{"compound": "La2O2S", "space_group": "P63/mmc, #194", "system": "T = 300 K", "method": "r2SCAN", "a-axis lattice thermal conductivity of a single 100 nm grain [W/mK]": 6.8, "lattice thermal conductivity κ_L of an individual 100 nm crystallite along the b axis [W/mK]": 6.8, "c-axis κ_ph within one 100 nm crystallite [W/mK]": 3.7}
{"compound": "MoTe2", "space_group": "P21/m", "system": "electrons", "method": "r2SCAN+SOC", "remark": "The undoped crystal's own electrons and holes change the coefficient by 10 μV/K or more up to 10²⁰ per cm³ at 300 K, up to 10²¹ at 600 K and up to 10²¹ at 900 K, and the second set's often at heavier doping and lower temperature too. Those values hang on the overlap, and on giving electrons and holes the same relaxation time. r2SCAN can close a real gap. HSE06 gives these bands no gap", "max. power factor/τ (T = 300 K) [×10¹⁰ W/(m K² s)]": 5.4, "max. power factor/τ (T = 600 K) [×10¹⁰ W/(m K² s)]": 14, "max. power factor/τ (T = 900 K) [×10¹⁰ W/(m K² s)]": 13}
{"compound": "CaYO(BO3)", "space_group": "Pnma, #62", "system": "T = 600 K", "method": "r2SCAN", "50% thermal conductivity accumulation frequency at 100 nm grain size [cm⁻¹]": 91, "90% thermal conductivity accumulation frequency at 100 nm grain size [cm⁻¹]": 296}
{"compound": "Ba2Sn2S5", "space_group": "C2/m", "method": "r2SCAN+rVV10", "remark": "has imaginary modes", "min. phonon freq. (imag. as negative) [cm⁻¹]": -198}